First-principles data

When the (0 1 0) surface plane of HOF [No. 19] is calculated with r2SCAN+rVV10, the γ<sub>surf</sub> is 0.16 J/m².
When the (1 0 1) surface plane of Nb<sub>5</sub>V<sub>4</sub>O<sub>12</sub> [No. 31] is calculated with r2SCAN+U, the γ<sub>surf</sub> is 1.72 J/m².